## MoN2 (molybdenum dinitride) [P-6m2, hexagonal], conduction electrons
HSE06 with spin–orbit coupling results
Seebeck coefficient at 300 K (doping 1e+18 per cm³): -485 μV/K
Seebeck coefficient at 300 K (doping 1e+19 per cm³): -291 μV/K
Seebeck coefficient at 300 K (doping 1e+20 per cm³): -122 μV/K
Seebeck coefficient at 300 K (doping 1e+21 per cm³): -44 μV/K

## AgAlTeS [Cc, monoclinic]
r2SCAN and r2SCAN+rVV10 results
refractive indices for light polarised (at θ = 28° from z and φ = 180° from x): 2.502
refractive indices for light polarised (along b): 2.580
refractive indices for light polarised (at θ = 62° from z and φ = 0° from x): 2.595

## InOF (indium oxyfluoride) [Fddd, orthorhombic], F 1s XPS peak
HSE results
binding energy from the valence band top: 680.64 eV

## Y(SeO4)F [C2/m, monoclinic]
r²SCAN results
volume: 15 Å³/atom

## LaAgMo2O8 (silver lanthanum molybdate) [I-4, tetragonal], free holes
r2SCAN with spin–orbit coupling results
remark: The holes are so heavy that they may hop rather than move in bands, which the calculation assumes
Seebeck coefficient at 600 K (doping 1e+18 per cm³): 821 μV/K
Seebeck coefficient at 600 K (doping 1e+19 per cm³): 623 μV/K
Seebeck coefficient at 600 K (doping 1e+20 per cm³): 424 μV/K
Seebeck coefficient at 600 K (doping 1e+21 per cm³): 228 μV/K

## InNb3(PO4)6 [R3, rhombohedral]
r²SCAN results
static dielectric constant: 11

## MoO3 (molybdenum trioxide) [Pna2_1, orthorhombic], conduction electrons
HSE06 with spin–orbit coupling results
Seebeck coefficient at 900 K (doping 1e+18 per cm³): -730 μV/K
Seebeck coefficient at 900 K (doping 1e+19 per cm³): -532 μV/K
Seebeck coefficient at 900 K (doping 1e+20 per cm³): -335 μV/K
Seebeck coefficient at 900 K (doping 1e+21 per cm³): -147 μV/K

## BaSrMo2O8 [I-4m2]
r²SCAN results
electron Frohlich coupling: 4.13
electron polaron binding: 182 meV
electron polaron mass: 3.2 m_e
mean longitudinal polar phonon: 42 meV

## beta-calcium nitride, at 600 K
r²SCAN results
lattice thermal conductivity (a): 3.6 W/(m K)
lattice thermal conductivity (b): 3.6 W/(m K)
lattice thermal conductivity (c): 4.2 W/(m K)

## MgCdTe2 [P3m1, trigonal]
r2SCAN+rVV10 results
non-polar reference's energy above the crystal: 119 meV/atom

## olivine-type CaMgGeO4, at 300 K
r²SCAN results
lattice thermal conductivity (a): 5.1 W/(m K)
lattice thermal conductivity (b): 7.4 W/(m K)
lattice thermal conductivity (c): 8.0 W/(m K)

## BaTa2O6 [Pbam], at 300 K
r²SCAN results
cubic forces at classical thermal displacements percent of harmonic: 14
four phonon percent of heat carrying phonons scattering: 7
tunnelling percent of conductivity: 11

## Na2CdCl4 [Pbam]
r²SCAN results
formation energy: -1.8 eV/atom

## InF2 [C2/c]
r²SCAN results
nearest neighbours (In–F): 2.06 Å

## Y6ZnSi2S14 [P3, trigonal]
r²SCAN results
remark: without LO-TO splitting
highest zone-center phonon: 563 cm-1

## SnSiF6 [C2/c]
r²SCAN results
electronic permittivity: 2.56
ionic permittivity: 16.4
refractive index: 1.60
birefringence: 0.035
reflectance below the gap: 0.053
electronic polarisability: 8.33 Å³ per formula unit

## PrCu2Si2 [I4/mmm, tetragonal]
r²SCAN results
percent change of axes for 1 percent of volume (a): 0.34
percent change of axes for 1 percent of volume (c): 0.32

## As2Se3 (arsenic triselenide) [R-3m, rhombohedral]
r2SCAN+rVV10 results
energy above hull: 36 meV/atom
cohesive energy: 2.95 eV/atom
density: 5.56 g/cm³
observed: As2Se3 (amorphous): density 4.62 g/cm³ (bulk glass); As2Se3 (phase not stated): cohesive energy 2.93 eV per atom (heats of formation)

## La2GeI2 [R-3m, rhombohedral], conduction electrons
r2SCAN with spin–orbit coupling results
remark: The undoped crystal's own electrons and holes change the coefficient by 10 μV/K or more up to 10¹⁹ per cm³ at 600 K and up to 10²⁰ at 900 K, and the second set's often at heavier doping and lower temperature too. Those values hang on the gap, and on giving electrons and holes the same relaxation time. r2SCAN usually makes a gap too narrow. HSE06 gives these bands a gap of 0.60 eV
Seebeck coefficient at 600 K (doping 1e+18 per cm³): -366 μV/K
Seebeck coefficient at 600 K (doping 1e+19 per cm³): -436 μV/K
Seebeck coefficient at 600 K (doping 1e+20 per cm³): -253 μV/K
Seebeck coefficient at 600 K (doping 1e+21 per cm³): -72 μV/K

## BaSrTe4 [P4/nbm, tetragonal]
r2SCAN+rVV10 results
mean on site force constant (Ba): 63 N/m
mean on site force constant (Sr): 59 N/m
mean on site force constant (Te): 76 N/m

## Ca3MgSe4 [P4/mmm, tetragonal], conduction electrons
HSE06 with spin–orbit coupling results
Seebeck coefficient at 900 K (doping 1e+18 per cm³): -593 μV/K
Seebeck coefficient at 900 K (doping 1e+19 per cm³): -396 μV/K
Seebeck coefficient at 900 K (doping 1e+20 per cm³): -213 μV/K
Seebeck coefficient at 900 K (doping 1e+21 per cm³): -95 μV/K

## RbBiS2 [R-3m, rhombohedral], free holes
r2SCAN with spin–orbit coupling results
remark: The undoped crystal's own electrons and holes change the coefficient by 10 μV/K or more up to 10¹⁸ per cm³ at 900 K, and the second set's often at heavier doping and lower temperature too. Those values hang on the gap, and on giving electrons and holes the same relaxation time. r2SCAN usually makes a gap too narrow. HSE06 gives these bands a gap of 1.49 eV
Seebeck coefficient at 300 K (doping 1e+18 per cm³): 776 μV/K
Seebeck coefficient at 300 K (doping 1e+19 per cm³): 578 μV/K
Seebeck coefficient at 300 K (doping 1e+20 per cm³): 380 μV/K
Seebeck coefficient at 300 K (doping 1e+21 per cm³): 186 μV/K

## PdGeF6 [R-3, rhombohedral], at 300 K
r²SCAN results
lattice thermal conductivity (a): 6.9 W/(m K)
lattice thermal conductivity (b): 6.9 W/(m K)
lattice thermal conductivity (c): 9.1 W/(m K)

## BaIrGe3 [I4mm, tetragonal]
PBEsol with spin–orbit coupling results
resistivity rise at 300 K: 0.36 % per K
resistivity at 77 K: 5.0 μΩ cm
resistivity of 8nm wire along best of three axes at 300 K: 36 μΩ cm
current weighted mean free path at 300 K: 8.2 nm
Drude lifetime at 300 K: 12 fs
electronic thermal conductivity by Wiedemann Franz at 300 K: 25 W/(m K)

## CuInCr4Se8 [F-43m]
r²SCAN results
rms displacement along one axis at 298 K (Cu): 0.113 Å
rms displacement along one axis at 298 K (In): 0.090 Å
rms displacement along one axis at 298 K (Cr): 0.082 Å
rms displacement along one axis at 298 K (Se): 0.085 Å

## CsSi(P2O7)F [P2_1, monoclinic], free holes
HSE06 with spin–orbit coupling results
remark: The holes are so heavy that they may hop rather than move in bands, which the calculation assumes
highest power factor over relaxation time (300 K): 9.0 ×10¹⁰ W/(m K² s)
highest power factor over relaxation time (600 K): 12 ×10¹⁰ W/(m K² s)
highest power factor over relaxation time (900 K): 12 ×10¹⁰ W/(m K² s)

## TlDyS2 [R-3m]
r2SCAN+rVV10 and r2SCAN results
electron Frohlich coupling: 2.61
electron polaron binding: 77 meV
electron polaron mass: 2.1 m_e
hole Frohlich coupling: 1.41
hole polaron binding: 41 meV
hole polaron mass: 0.45 m_e

## BaLaCuO3 [Cmcm, orthorhombic]
r²SCAN results
remark: has imaginary modes; without LO-TO splitting
highest zone-center phonon: 658 cm-1

## Y3ScS6 [P21/m], electrons
r2SCAN with spin–orbit coupling results
Seebeck coefficient at 300 K (doping 1e+18 per cm³): -502 μV/K
Seebeck coefficient at 300 K (doping 1e+19 per cm³): -306 μV/K
Seebeck coefficient at 300 K (doping 1e+20 per cm³): -127 μV/K
Seebeck coefficient at 300 K (doping 1e+21 per cm³): -17 μV/K

## CoCrF6 [P-1, triclinic]
r2SCAN+U results
vibrational free energy (50 K): 58 meV/atom
vibrational free energy (100 K): 57 meV/atom
vibrational free energy (200 K): 47 meV/atom
vibrational free energy (298 K): 30 meV/atom
vibrational free energy (600 K): -61 meV/atom
vibrational free energy (1000 K): -239 meV/atom

## Cu2As2O7 [C2/c]
r²SCAN results
rms displacement along one axis at 298 K (Cu): 0.096 Å
rms displacement along one axis at 298 K (As): 0.081 Å
rms displacement along one axis at 298 K (O): 0.122 Å

## Li2CuSb [F-43m]
r²SCAN results
nearest neighbours (Cu–Sb): 2.73 Å
nearest neighbours (Li–Li): 2.73 Å